PBEsol+U run on monoclinic LuFCl₂ in C2/c, no. 15 (remark: doubtful) finished: mh* (harmonic average over directions) = 1.410 m_0
vdW-DF-C09 run on tetragonal Na₂BaSiSe₄ in I4̄2m, no. 121 finished: mh* (harmonic average over directions) = 0.983 m_0
DFT-PBEsol run on tetragonal NaLiIn₂Se₄ in I4̄, no. 82 finished: mh* (harmonic average over directions) = 0.494 m_0, Hill shear modulus = 9.24 GPa, Young's modulus E in the Hill approximation = 25.20 GPa, elastic constant C11 = 41.33 GPa, elastic constant C12 = 24.31 GPa
hybrid DFT (HSE06) run on monoclinic SrLaF₅ in C2/c, no. 15 (remark: doubtful) finished: mh* (harmonic average over directions) = 2.293 m_0
r2SCAN+rVV10 run on trigonal YGaSe₃ in P3m1, no. 156 finished: mh* (harmonic average over directions) = 0.521 m_0
MS-PBEl run on monoclinic Li₅InO₄ in P2/m, no. 10 finished: mh* (harmonic average over directions) = 1.778 m_0
HISS run on orthorhombic ordered CdS₀.₂₅Te₀.₇₅ in Pmn2₁, no. 31 finished: mh* (harmonic average over directions) = 0.351 m_0
DFT-PBEsol run on InAl4N5 in R-3m (remark: doubtful) finished: mh* (harmonic average over directions) = 0.644 m_0
HLE17 run on orthorhombic B₃N₂P in C222, no. 21 finished: mh* (harmonic average over directions) = 0.463 m_0
vdW-DF3-opt1 run on rhombohedral Cs₃InCl₆ in R3̄, no. 148 finished: mh* (harmonic average over directions) = 2.735 m_0
DFT (r2SCAN) run on rock-salt caesium fluoride, +2.25% biaxial strain in the (001) plane finished: mh* (harmonic average over directions) = 1.921 m_0, E_strain = 3.733 meV/atom, mean in-plane stress σ∥ (positive = tensile) = 1.117 GPa
WC run on orthorhombic Ca₃MgAsSe₂Cl in Immm, no. 71 finished: mh* (harmonic average over directions) = 0.485 m_0
MS2 run on SrCaO4 in P2/c finished: mh* (harmonic average over directions) = 1.567 m_0
TASK run on monoclinic CuZnInSe₃ in Cm, no. 8 (remark: doubtful) finished: mh* (harmonic average over directions) = 0.355 m_0
DFT-PBEsol run on monoclinic NaTl₂TaO₄ in Cm, no. 8 finished: mh* (harmonic average over directions) = 1.286 m_0, Hill shear modulus = 12.02 GPa, Young's modulus E in the Hill approximation = 31.79 GPa, polycrystalline Poisson's ratio ν (Hill average) = 0.322, polycrystalline longitudinal elastic wave velocity vl = 2.474 km/s
TASK run on trigonal Cs₂Mg₂Si₂O₇ in P3̄1m, no. 162 (remark: doubtful) finished: mh* (harmonic average over directions) = 1.144 m_0
PBEsol+D3 run on orthorhombic PbZn₃S₂Se₂ in Cmm2, no. 35 finished: mh* (harmonic average over directions) = 0.695 m_0
vdW-DF-C09 run on rhombohedral Na₂TlBiI₆ in R3, no. 146 finished: mh* (harmonic average over directions) = 0.730 m_0
DFT-PBEsol run on orthorhombic KLa₂F₇ in Cmmm, no. 65 (remark: doubtful) finished: mh* (harmonic average over directions) = 1.801 m_0
DFT (r2SCAN) run on cubic NbCoSi in F4̄3m, no. 216 finished: mh* (harmonic average over directions) = 0.554 m_0, Hill shear modulus = 117.8 GPa, Young's modulus E in the Hill approximation = 297.2 GPa, elastic constant C11 = 366.9 GPa, elastic constant C12 = 128.9 GPa
DFT (r2SCAN) run on trigonal LaAgCdP₂ in P3m1, no. 156 finished: mh* (harmonic average over directions) = 0.281 m_0
DFT-PBEsol run on monoclinic K₂MgZrS₄ in P2/m, no. 10 finished: mh* (harmonic average over directions) = 0.587 m_0, Hill shear modulus = 29.96 GPa, Young's modulus E in the Hill approximation = 74.88 GPa, polycrystalline Poisson's ratio ν (Hill average) = 0.250, polycrystalline longitudinal elastic wave velocity vl = 5.496 km/s
DFT (r2SCAN) run on trigonal HgZn₅S₃Se₃ in P3m1, no. 156 finished: mh* (harmonic average over directions) = 0.395 m_0
DFT-PBEsol run on tetragonal Al₄P₂AsSb in I4̄2m, no. 121 finished: mh* (harmonic average over directions) = 0.266 m_0, Hill shear modulus = 38.96 GPa, Young's modulus E in the Hill approximation = 99.23 GPa, elastic constant C11 = 109.1 GPa, elastic constant C12 = 55.44 GPa
GAM run on monoclinic PdTeBr₂ in P2₁/m, no. 11 finished: mh* (harmonic average over directions) = 0.621 m_0
DFT-PBEsol run on tetragonal SrPbN₂ in I4̄2d, no. 122 finished: mh* (harmonic average over directions) = 0.332 m_0
DFT (r2SCAN) run on orthorhombic Mg₂CdZnO₄ in Amm2, no. 38 finished: mh* (harmonic average over directions) = 1.025 m_0
TASK run on tetragonal Ti₂N₂O in I4/mmm, no. 139 (remark: doubtful) finished: mh* (harmonic average over directions) = 0.515 m_0
r2SCAN+D3(BJ) run on monoclinic Sb₄Te₄I₃Cl in Cm, no. 8 finished: mh* (harmonic average over directions) = 0.624 m_0
TM run on cubic Ti₄Pt₄SnSi₃ in P4̄3m, no. 215 finished: mh* (harmonic average over directions) = 0.740 m_0, E_mix (ref. TiPtSn and TiPtSi, both F4̄3m) = 21.26 meV/atom
DFT (LDA) run on orthorhombic Pb₃ZnS₄ in Amm2, no. 38 (remark: doubtful: the gap is so narrow that the bands may be inverted) finished: mh* (harmonic average over directions) = 0.201 m_0
HLE17 run on ScInAl2N4 in P-4m2 finished: mh* (harmonic average over directions) = 1.115 m_0